Calculated properties

HSE06 hybrid DFT run on Ag2CdGeSSe3 (Aem2, no. 39) finished: formation energy from the elements = -0.4 eV per atom
SCAN run on CoAl2Sn2 (C2/m, no. 12) (remark: doubtful: it includes the strain energy of another functional's geometry) finished: formation energy from the elements = 0.0 eV per atom
DFT (PBEsol) run on NbMo5N3 (P3m1, no. 156) finished: formation energy from the elements = -0.4 eV per atom
r2SCAN+rVV10 run on TaMo2 (Fd-3m, no. 227) (remark: doubtful: it includes the strain energy of another functional's geometry) finished: formation energy from the elements = 0.1 eV per atom
AM05 run on Nb6Pt7 (R-3m, no. 166) (remark: doubtful: it includes the strain energy of another functional's geometry) finished: formation energy from the elements = -0.5 eV per atom
DFT (PBEsol) run on Zr6Al2PN (C2/m, no. 12) finished: formation energy from the elements = -0.9 eV per atom
HSE06 hybrid DFT run on InYS2 (Cmme, no. 67) (remark: doubtful: it includes the strain energy of another functional's geometry) finished: formation energy from the elements = -1.3 eV per atom
SevenNet-l3i5 (machine-learned potential) run on InC4O2F2 (P-1) (remark: doubtful: it includes the strain energy of another functional's geometry) finished: formation energy from the elements = -0.9 eV per atom